First-principles data

When Mo(CO)6 adsorbed on a full inhibitor layer of butanoic acid (bound by nPrCOOH → C4H7O* + O* + ½ H2; 3.9 per nm²), less one molecule per cell, on bare Mo(110) slab (slab cell with a surface area of 1.54 nm²) is calculated with r²SCAN+rVV10 (remark: it binds more strongly between the inhibitors), the d(C_ads–Mo_surf), shortest is 2.11 Å, the d(O_ads–Mo_surf), shortest is 2.07 Å, the elevation of the precursor's Mo above the highest non-hydrogen atom of the undisturbed layer is -1.9 Å and the net Bader charge of the adsorbed molecule is -1.48 e.